[r2SCAN] ZrGaSb [Fdd2]: 450 nm reflectance = 51 %, 550 nm reflectance = 52 %, 633 nm reflectance = 54 %, 650 nm reflectance = 54 %
[r2SCAN] tetragonal ScTiN₂ [P4/mmm]: 450 nm reflectance = 22 %, 550 nm reflectance = 17 %, 633 nm reflectance = 16 %, 650 nm reflectance = 16 %